pristine Ru(0001), ethanethiol adsorbed, 1.01 nm² supercell, gas pressure 10 Pa by transition-state theory on optB88-vdW//r²SCAN+rVV10 (remark: not checked against measurements) → log10 of the equilibrium fractional coverage by the intact molecule at 250 °C, ignoring reactions 0.0
amorphous Al2O3 with 7.2 OH per nm², MoOF4 adsorbed on a full inhibitor layer of acetylacetone (enol) (bound by Hacac + OH* → C5H7O2* + H2O; 3.6 per nm²), less one molecule per cell,, 1.11 nm² cell, gas at 10 Pa by transition-state theory on optB88-vdW//r²SCAN+rVV10 (remark: not checked against measurements; one patch of a glass that a learned potential made; the slab has a lower form; with estimated vibrations) → log10 of the equilibrium fractional coverage by the intact molecule at 400 °C, ignoring reactions -5.2
methylated amorphous SiO2 as a model for SiOCH, with 2.8 Si–CH3 nm⁻² and 1.4 OH nm⁻², H2 adsorbed on a full inhibitor layer of hexafluoroacetylacetone (enol) (bound by Hhfac + OH* → C5HO2F6* + H2O; 0.7 per nm²), 1.45 nm² supercell, gas pressure 10 Pa by transition-state theory on HSE06-D3(BJ)//r²SCAN+rVV10 (remark: r2SCAN+rVV10 missed its lab check on layers' densities and losses; one patch of a glass that a learned potential made; the slab may have a lower form) → log10 of the equilibrium fractional coverage by the intact molecule at 250 °C, ignoring reactions -7.2
Cu(100), with half a layer of Cl in fourfold hollows (c(2×2)), butanethiol adsorbed, 1.01 nm² supercell, gas pressure 10 Pa by transition-state theory on rev-vdW-DF2//r²SCAN+rVV10 (remark: not checked against measurements) → log10 of the equilibrium fractional coverage by the intact molecule at 250 °C, ignoring reactions -9.4